At the HSE06 level, Ag₂In₂GeS₆ (Cc, No. 9) shows a calculated band-gap energy of 2.02 eV. In experiments on it, the band gap is 2.3 eV (monoclinic).

According to r2SCAN, the (013) face of Fe₂CuGe₂ (Pmma, No. 51) has an E_vac − EF of 4.57 eV.

At the PBEsol level, ZrTa₃N₆ (P2₁/m, No. 11) shows a net magnetization of 0.00 μ_B/atom.

At the r2SCAN level, the (21̄1̄2) face of CaSiTeO₆ (P312, No. 149) shows a surface energy γ of 1.19 J/m^2.

At the r2SCAN level, the (103) face of CaHg₃Sn (I4mm, No. 107) (remark: perhaps lowered by a distortion) shows a surface energy γ of 0.31 J/m^2.

According to r2SCAN, Li₃Ta₁₂O₃₁ (Pm, No. 6) has a bulk modulus B0 of 163 GPa.

At the r²SCANh level, Bi3Nb12SbO36 (Cm) shows an average volume per atom of 13.2 Å^3/atom.

According to r2SCAN, Mn₄FeGe (Cmmm, No. 65) has a bulk modulus B0 of 105 GPa.